amorphous SiO2 surface with OH at an areal density of 4.1 nm⁻², N atom (in C5H15N2Si; bonded to 2 C and Si; accepting an H bond from O) of the adsorbed product of the step O-H* + SiMe2(NMe2)2 → O-SiMe(NMe2)2* + CH4, coverage 0.69 per nm² by PBEsol ΔSCF on r²SCAN+rVV10 geometries (remark: not checked against measurements; one small patch, and a learned potential made the glass; the surface is metastable, as it has a lower form; the product may have lower forms) -> N 1s core-level shift with respect to N bound to 2 C and Si in gaseous bis(dimethylamino)dimethylsilane 0.73 eV
hydroxylated monoclinic HfO2(-111), with 2.3 terminal OH and 2.3 bridging OH per nm², N atom (bonded to 3 C; one of 2 alike) of intact adsorbed 1,3-dimethylimidazol-2-ylidene, coverage 0.76 per nm² by r²SCAN ΔSCF on r²SCAN+rVV10 geometries (remark: not checked against measurements) -> core-level N 1s binding-energy shift (relative to N bonded to 3 C in gaseous IMe) 0.49 eV, initial-state part of the N 1s shift (relative to N bonded to 3 C in gaseous IMe) 1.70 eV, final-state (screening) part of the N 1s shift (relative to N bonded to 3 C in gaseous IMe) -1.21 eV
clean Si-Co-Si trilayer-terminated CoSi2(111), N atom (bonded to 2 C and Hf, and to Si of the surface; one of 3 alike) of intact adsorbed Hf(NMe2)4, coverage 0.91 per nm² by r²SCAN ΔSCF on r²SCAN+rVV10 geometries (remark: not checked against measurements) -> work-function-corrected N 1s BE shift (adsorbate-free surface Φ added) relative to N bonded to 2 C and Hf in gas-phase TDMAHf 1.28 eV, initial-state N 1s CLS (ref.: N bonded to 2 C and Hf in gas-phase TDMAHf, work function Φ of the adsorbate-free surface added) 3.43 eV, final-state (screening) part of the N 1s shift (relative to N bonded to 2 C and Hf in gaseous Hf(NMe2)4, after adding the adsorbate-free surface's work function) -2.15 eV
clean Mo(110), N atom (bonded to 2 H and C, and to Mo of the surface) of intact adsorbed BuNH2, coverage 0.89 per nm² by PBEsol ΔSCF on r²SCAN+rVV10 geometries (remark: not checked against measurements) -> core-level N 1s binding-energy shift (relative to N bonded to 2 H and C in gaseous BuNH2, after adding the adsorbate-free surface's work function) -0.09 eV
beta-silicon nitride [P6_3/m, No. 176], substitutional Ge on the Si site (Ge(Si)), charge 0, atom: N with 2 Si at 1.72 Å and 1 Ge at 1.82 Å, 1.8 Å from the defect by r²SCAN ΔSCF (remark: such values missed their lab check) -> N 1s binding energy shift with respect to the corresponding site in the pristine bulk -0.03 eV, ΔE_B(N 1s) relative to the perfect-crystal N site average 0.07 eV, N 1s initial-state CLS vs. the equivalent site in defect-free bulk 0.14 eV, final-state term of the N 1s CLS (referenced to the equivalent site in the defect-free bulk) -0.17 eV
clean amorphous InGaZnO4 surface, N atom (bonded to 2 C and Hf) of intact adsorbed Hf(NMe2)4, coverage 0.86 per nm² by HSE06 ΔSCF on r²SCAN+rVV10 geometries (remark: not checked against measurements; one small patch, and a learned potential made the glass; partly dissociated, with a bond stretched by over 18%) -> N 1s binding energy minus that of N bonded to 2 C and one Hf in Hf(NMe2)4 gas 0.68 eV
clean Ru(0001), N atom (in C2H6N; bonded to 2 C, and to 2 Ru of the surface) of reacted Sn(NMe2)4 (split into C6H18N3Sn (on Ru) and C2H6N (on Ru)), coverage 0.99 per nm² by r²SCAN ΔSCF on r²SCAN+rVV10 geometries (remark: not checked against measurements; other products may be lower) -> vacuum-referenced N 1s binding-energy shift (using the adsorbate-free surface work function) relative to N bonded to 2 C and Sn in gaseous Sn(NMe2)4 0.09 eV, initial-state term of the N 1s BE shift against N bonded to 2 C and Sn in tetrakis(dimethylamido)tin(IV) vapour, after addition of the work function of the surface without the adsorbate 2.69 eV, final-state (screening) part of the N 1s shift (relative to N bonded to 2 C and Sn in gaseous Sn(NMe2)4, after adding the adsorbate-free surface's work function) -2.60 eV
amorphous Al2O3 with 7.2 F atoms/nm², N atom (bonded to N and O) of intact adsorbed N2O, coverage 0.90 per nm² by r²SCAN ΔSCF on r²SCAN+rVV10 geometries (remark: not checked against measurements; one small patch, and a learned potential made the glass; the surface is metastable, as it has a lower form; less sure, as electrons probably drifted into a level that the hole pulls down) -> core-level N 1s binding-energy shift (relative to N bonded to N and O in gaseous N2O) 0.34 eV, final-state (screening) part of the N 1s shift (relative to N bonded to N and O in gaseous N2O) -1.45 eV
sinoite (disilicon dinitride oxide), N vacancy (V(N)), charge -1, atom: N with 3 Si at 1.70 to 1.93 Å, 2.8 Å from the defect by HSE06 ΔSCF on r²SCAN geometries (remark: such values missed their lab check) -> N 1s core-electron binding energy shift (ΔCEBE) relative to the pristine lattice -1.57 eV
hydroxylated anatase TiO2(001), with 4.7 terminal OH per nm², N atom (in C8H25HfN4; bonded to H, 2 C and Hf) of reacted Hf(NMe2)4 (turned into C8H25HfN4 (with H from the slab, on O and Ti)), coverage 0.78 per nm² by r²SCAN ΔSCF on r²SCAN+rVV10 geometries (remark: not checked against measurements; the real surface's full reconstruction is left out; other products may be lower) -> N 1s binding energy minus that of N bonded to 2 C and one Hf in Hf(NMe2)4 gas 2.15 eV, initial-state contribution to the N 1s core-level shift relative to N bonded to 2 C and Hf in gas-phase Hf(NMe2)4 2.62 eV, ΔBE_final-state(N 1s) vs. N bonded to 2 C and Hf in Hf(NMe2)4(g) -0.47 eV
2H-aluminum nitride, substitutional As on the Al site (As(Al)), charge +2, atom: N with 1 As at 1.82 Å and 3 Al at 1.97 to 1.99 Å, 1.8 Å from the defect by r²SCAN ΔSCF (remark: such values missed their lab check) -> N 1s core-electron binding energy shift (ΔCEBE) relative to the pristine lattice 2.45 eV, initial-state N 1s binding-energy shift with respect to the pristine crystal 2.69 eV, final-state contribution to the N 1s core-level shift relative to the perfect crystal -0.24 eV
clean Rh(111), N atom (in H3NSi3; bonded to 3 Si, and to Rh of the surface) of reacted trisilylamine (split into H3NSi3 (on Rh) and 6 × H (on Rh)), coverage 1.01 per nm² by RPBE ΔSCF on r²SCAN+rVV10 geometries (remark: not checked against measurements; other products may be lower) -> shift in N 1s core ionisation energy (binding energy plus adsorbate-free surface work function) relative to nitrogen attached to 3 Si in SiH3(NSi2H6) gas -1.75 eV
bare Cu(100), N atom (bonded to 2 C, and to Cu of the surface) of intact adsorbed pyridine, coverage 0.99 per nm² by RPBE ΔSCF on r²SCAN+rVV10 geometries (remark: not checked against measurements) -> core-level N 1s binding-energy shift (relative to N bonded to 2 C in gaseous pyridine, after adding the adsorbate-free surface's work function) -2.10 eV
GaN(10-10) (clean surface), N atom (in C6H18HfN3; bonded to 2 C and Hf, and to Ga of the surface; one of 2 alike) of the adsorbed product of the step Hf(NMe2)4 → Hf(NMe2)3* + NMe2*, coverage 1.01 per nm² by r²SCAN ΔSCF on r²SCAN+rVV10 geometries (remark: not checked against measurements; the product may have lower forms) -> N 1s binding energy minus that of N bonded to 2 C and one Hf in Hf(NMe2)4 gas 1.02 eV, initial-state contribution to the N 1s core-level shift relative to N bonded to 2 C and Hf in gas-phase Hf(NMe2)4 2.41 eV, ΔBE_final-state(N 1s) vs. N bonded to 2 C and Hf in Hf(NMe2)4(g) -1.39 eV
(2×2) phase of fcc-site O on Ir(111) at 1/4 ML coverage, N atom (bonded to 2 C and Ti, and to Ir of the surface; one of 2 alike) of intact adsorbed Ti(NMe2)4, coverage 0.98 per nm² by r²SCAN ΔSCF on r²SCAN+rVV10 geometries (remark: not checked against measurements; partly dissociated, with a bond stretched by over 18%) -> N 1s BE shift vs. N bonded to 2 C and Ti in Ti(NMe2)4(g) (adsorbate-free surface WF added) 0.56 eV, initial-state part of the N 1s shift (relative to N bonded to 2 C and Ti in gaseous Ti(NMe2)4, after adding the adsorbate-free surface's work function) 2.96 eV, final-state (screening) part of the N 1s shift (relative to N bonded to 2 C and Ti in gaseous Ti(NMe2)4, after adding the adsorbate-free surface's work function) -2.40 eV
bare C54-TiSi2(001), N atom (bonded to H, C and N, and to Ti of the surface) of intact adsorbed benzotriazole, coverage 0.64 per nm² by RPBE ΔSCF on r²SCAN+rVV10 geometries (remark: not checked against measurements; the thin slab distorts; the surface is metastable, as it has a lower form) -> core-level N 1s binding-energy shift (relative to N bonded to H, C and N in gaseous benzotriazole, after adding the adsorbate-free surface's work function) -2.48 eV
RuAl(110) (clean surface), N atom (bonded to C and N, and to Ru of the surface) of intact adsorbed benzotriazole, coverage 1.00 per nm² by r²SCAN ΔSCF on r²SCAN+rVV10 geometries (remark: not checked against measurements) -> core-level N 1s binding-energy shift (relative to N bonded to N and C in gaseous benzotriazole, after adding the adsorbate-free surface's work function) -1.12 eV, initial-state part of the N 1s shift (relative to N bonded to N and C in gaseous benzotriazole, after adding the adsorbate-free surface's work function) 2.30 eV, final-state (screening) part of the N 1s shift (relative to N bonded to N and C in gaseous benzotriazole, after adding the adsorbate-free surface's work function) -3.42 eV
HfZrO4 (HZO) [Pc, No. 7], substitutional W on the Hf site next to substitutional N on the O site (W(Hf)–N(O)), polar orthorhombic phase, Hf and Zr in alternate (001) planes, charge +1, on the O site with 2 Hf at 2.04 to 2.13 Å and 1 Zr at 2.17 Å, atom: N with 1 W at 1.76 Å, 1 Hf at 2.30 Å and 1 Zr at 2.34 Å, part of the defect by r²SCAN ΔSCF (remark: such values missed their lab check) -> ΔE_B(N 1s) relative to N_O (q = -1) 1.68 eV, N 1s BE shift due to initial-state effects, relative to the N-on-O defect at q = -1 1.80 eV, final-state contribution to the N 1s core-level shift relative to N on the O site in charge state -1 -0.12 eV
bare Si(100) slab with p(2×2) dimer buckling, N atom (bonded to 2 C and Al) of intact adsorbed Al(NMe2)3, coverage 0.85 per nm² by PBEsol ΔSCF on r²SCAN+rVV10 geometries (remark: not checked against measurements) -> ΔE_B(N 1s) relative to N bonded to 2 C and Al in Al(NMe2)3(g) -0.16 eV
SiO2/Al0.25Ga0.75N (polar faces), N atom (bonded to 1 Si at 1.82 Å and 3 Ga at 1.94 to 1.95 Å; 0.7 Å into the Al0.25Ga0.75N from the interface at the N face (000-1) of Al0.25Ga0.75N) in a stack by r²SCAN ΔSCF on HSE06 geometries (remark: atoms' shifts narrowly missed their lab check; one small model of the interface) -> N 1s CLS vs. mean BE inside Al0.25Ga0.75N 0.37 eV
a-Al2O3/a-Si3N4 stack, N atom (bonded to 3 Si at 1.68 to 1.75 Å; 3.9 Å into the amorphous Si3N4 from the interface) in a stack by r²SCAN ΔSCF on HSE06 geometries (remark: atoms' shifts narrowly missed their lab check; one small model of the interface) -> core-level shift (CLS) of N 1s from its mean binding energy at interior sites of the amorphous Si3N4 0.12 eV
Al2O3/GaN(0001), N atom (bonded to 4 Ga at 1.94 to 1.96 Å; 6.2 Å into the GaN from the interface at the N face (000-1) of GaN) in a stack by HSE06 ΔSCF (remark: atoms' shifts narrowly missed their lab check; one small model of the interface; the glass has partly ordered) -> N 1s CLS vs. mean BE inside GaN 0.00 eV
InP(110) (clean surface), N atom (in C2H6N; bonded to 2 C, and to In of the surface) of the adsorbed product of the step Hf(NMe2)4 → Hf(NMe2)3* + NMe2*, coverage 0.68 per nm² by PBEsol ΔSCF on r²SCAN+rVV10 geometries (remark: not checked against measurements; the product may have lower forms) -> N 1s binding energy minus that of N bonded to 2 C and one Hf in Hf(NMe2)4 gas -1.08 eV
2H-WSe2 [P63/mmc], Cl on Se's site next to N on Se's site, 2H polytype, at the measured lattice, charge 0, atom: N with 3 W at 2.00 Å, part of the defect by HSE06 ΔSCF on r²SCAN geometries (remark: such values missed their lab check) -> ΔE_B(N 1s) relative to N_Se (q = -1) 0.65 eV
amorphous HfO2 between TiN(001) electrodes with 5.2 more O per nm², N atom (bonded to 5 Ti at 2.12 to 2.18 Å and 1 La at 2.98 Å; bonded to the added La; in the electrode's outer plane) at La on Hf's site (2.9 Å into the amorphous HfO2 from the electrode's outer plane) in a stack by r²SCAN ΔSCF (remark: atoms' shifts narrowly missed their lab check; one small model of the interface; the stack has a lower, rebuilt form; includes a wider rearrangement of the stack; atoms move off their sites) -> N 1s CLS vs. the same atom with the defect absent -0.06 eV